compound & space group & case & theory & largest lasting moment of a d shell in the paramagnet [μB] & largest instantaneous moment of a d shell [μB] \\
\hline
Cs2Mo3As3 & P-6m2 & P substituting for As (site 2 of 2), 1 in 12 & PBEsol+DMFT & 0.148 & 1.783 \\